Simulation summary

[r2SCAN+rVV10] a-Si-Ge-Te (34 at.% Ge and 31 at.% Te, balance Si) (remark: a learned potential made the glass; this method failed its lab check; its conductivities tend to be low): Allen–Feldman thermal conductivity κ_AF at T = 600 K = 0.199 W m-1 K-1